Q: What does r2SCAN give for Ba3ScGa2O8 [C2/m]?
A: The E_form is -2.73 eV/atom.

Q: What does r2SCAN give for Sc2NiCuGa4 [Amm2]?
A: The intensity reflection coefficient at 450 nm is 49 %, the intensity reflection coefficient at 550 nm is 52 %, the intensity reflection coefficient at 633 nm is 56 % and the intensity reflection coefficient at 650 nm is 56 %.